Simulation summary

r²SCAN predicts that Ba3Ir2O9 (R-3m) has an enthalpy of formation of -1.90 eV/atom.
r²SCAN+rVV10 gives Al8 Hg6 Pb1 Te20 (I-4, #82) an enthalpy of formation of -0.38 eV/atom.